We ran PET-OMAD-S (machine-learned potential) on the point defect Sb_Ge in monoclinic CdGePAs in C2 (1 in every 10 substituted) and found that its ΔE_sub is 0.8 eV.
We ran DFT-LDA on the point defect As_Se (site 2 of 5) in monoclinic Cd7ZnSe5Te3 in Pm (1 in every 10 substituted) (remark: doubtful: it includes the strain energy of another functional's geometry) and found that its ΔE_sub is 1.6 eV.
When the point defect Fe_Ru (site 3 of 3) in tetragonal Ru5NiAl6 in P4/mmm (1 in every 20 substituted) is calculated with r2SCAN meta-GGA, the ΔE_sub is 0.9 eV.
We ran MACE-MPA-0 (machine-learned potential) on the point defect Al_In in D022 Pd3In (1 in every 8 substituted) and found that its ΔE_sub is -0.5 eV.
We ran HSE06 hybrid DFT on the point defect Sn_Ga (site 2 of 3) in monoclinic Ga3AlBAs5 in Cm (1 in every 15 substituted) (remark: doubtful: it includes the strain energy of another functional's geometry) and found that its ΔE_sub is 1.9 eV.
We ran GGA-PBEsol on the point defect Pd_Zn (6-fold site) in hexagonal SrZn5 in P6/mmm (1 in every 30 substituted) and found that its ΔE_sub is -0.8 eV.
We ran GGA-PBEsol on the point defect P_Se in tetragonal La2AsSe in P4/mmm (1 in every 8 substituted) and found that its ΔE_sub is 0.8 eV.
When the point defect B_Sn in alpha-SnO in P4/nmm (1 in every 16 substituted) is calculated with SevenNet-l3i5 (machine-learned potential) (remark: doubtful: it includes the strain energy of another functional's geometry), the ΔE_sub is -0.8 eV.
When Si substituting for Pt in Pt in Fm-3m (1 in 27) is calculated with r2SCAN meta-GGA (remark: doubtful), the ΔE_sub is -1.3 eV.
When Rh substituting for Ta in double perovskite Sr2AlTaO6 in Fm-3m (1 in 4) is calculated with r2SCAN meta-GGA (remark: doubtful: the run may have ended in a false, metastable or unconverged electronic or spin state), the ΔE_sub is 9.7 eV.
When F substituting for O in LiH2OCl in Pmma (1 in 8) is calculated with BLYP (remark: doubtful: it includes the strain energy of another functional's geometry), the ΔE_sub is 4.0 eV.
When the point defect Ru_Co (next to 4 Co and 8 Fe) in tetragonal Fe4Co3Pd in I4/mmm (1 in every 12 substituted) is calculated with HSE06 hybrid DFT (remark: doubtful: it includes the strain energy of another functional's geometry), the ΔE_sub is -0.4 eV.